Computed values

- tetragonal Ti2NbTl in P4/mmm, temperature: 300: Boltzmann equation in r2SCAN mean phonon Γ/ω at 300 K (r2SCAN BTE) 0.76 %, off-diagonal fraction κOD/κL at 300 K (BTE, r2SCAN) 0.78 %